When the lithium lanthanum oxide LiLaO₂ (P4/nmm) (using the LiYO₂ cell parameters) is calculated with DD-PBE0, the calculated E_g is 2.6 eV.
We ran DFT-HSE06 on the iron gallium carbide Fe₃GaC₂ (P6₃/mmc) and found that its calculated E_g is 0.0 eV.
We ran DFT-HSE06 on ordered Cd₀.₇₅Zn₀.₂₅S₀.₇₅Te₀.₂₅ (P3m1) (pressure: 4 GPa) and found that its calculated E_g is 0.7 eV.
When the barium manganese osmium oxide BaMnOsO₆ (P3̄1c) is calculated with TASK, the calculated E_g is 0.0 eV.